Computed values

compound  symmetry  method  result
barium bismuth oxide (BaBiO3)  R3, rhombohedral  r²SCAN  average Ba Bader charge 1.59 e; average Bi Bader charge 2.21 e; average O Bader charge -1.27 e
Y4Mo2Si3C3  C2/c  r²SCAN  average Y Bader charge 1.67 e; average Mo Bader charge 0.93 e; average Si Bader charge -1.03 e; average C Bader charge -1.81 e
CrNiPt2 intermetallic  P4/mmm, tetragonal  r²SCAN  average Cr Bader charge 1.10 e; average Ni Bader charge 0.26 e; average Pt Bader charge -0.68 e
ZrCo2Ni intermetallic  Cmcm, orthorhombic  r²SCAN  average Zr Bader charge 1.54 e; average Co Bader charge -0.38 e; average Ni Bader charge -0.78 e
C28H32B2N8O2S4U  P-1, triclinic  r2SCAN+rVV10  average S Bader charge -0.18 e
Zr2TiPd3 intermetallic  Cmmm, orthorhombic  r²SCAN  average Zr Bader charge 1.42 e; average Ti Bader charge 1.49 e; average Pd Bader charge -1.44 e
Hg3Te3SO12  P-1  r2SCAN+rVV10  average Hg Bader charge 1.18 e; average Te Bader charge 2.40 e; average S Bader charge 4.04 e; average O Bader charge -1.23 e
CaRhSn5 intermetallic  P4/mmm, tetragonal  r²SCAN  average Ca Bader charge 1.35 e; average Rh Bader charge -0.86 e; average Sn Bader charge -0.10 e
NaPdUS3  Cmcm  r²SCAN  average Na Bader charge 0.89 e; average Pd Bader charge -0.02 e; average U Bader charge 2.08 e; average S Bader charge -0.98 e
sodium copper palladium fluoride (NaCuPd2F8)  C2/m, monoclinic  r2SCAN+U  average Na Bader charge 0.91 e; average Cu Bader charge 1.47 e; average Pd Bader charge 1.42 e; average F Bader charge -0.65 e
AgAu4ZnAl2 intermetallic  R-3m, rhombohedral  r²SCAN  average Ag Bader charge 0.12 e; average Au Bader charge -1.07 e; average Zn Bader charge 0.65 e; average Al Bader charge 1.76 e
titanium rhodium germanide (Ti6RhGe2)  P-62m, hexagonal  r²SCAN  average Ti Bader charge 1.04 e; average Rh Bader charge -2.46 e; average Ge Bader charge -1.89 e
C15H10N2O  P-1, triclinic  r2SCAN+rVV10  average C Bader charge 0.19 e; average H Bader charge 0.08 e; average O Bader charge -1.13 e; average N Bader charge -1.26 e
Sr2CaGa4 intermetallic  Immm, orthorhombic  r²SCAN  average Sr Bader charge 1.29 e; average Ca Bader charge 1.41 e; average Ga Bader charge -1.00 e
Cu6GeNbS8  P63mc  r²SCAN  average Cu Bader charge 0.54 e; average Ge Bader charge 1.32 e; average Nb Bader charge 1.72 e; average S Bader charge -0.79 e
C22H16N2O2  P-1, triclinic  r2SCAN+rVV10  average C Bader charge 0.16 e; average H Bader charge 0.10 e; average O Bader charge -1.23 e; average N Bader charge -1.36 e